Simulation summary

Task: estimate the ωB97X-D3(BJ) result for NiCl2 + HBr → NiHBrCl2 (gas phase, oxidative addition) (remark: spin-contaminated; a species has a lower, rearranged form).
Answer: Hirshfeld atomic charge q(Ni) in the product 0.21 e